Computed values

crystal  functional  valence-band offset (film minus the substrate) [eV]  conduction-band offset (film minus the substrate) [eV]
P-4m2 Si3Ge(210) [diamond structure (310)]/C2/m Al2O3(100) heterointerface  r2SCAN+rVV10 with HSE06 band edges  3.86  -1.95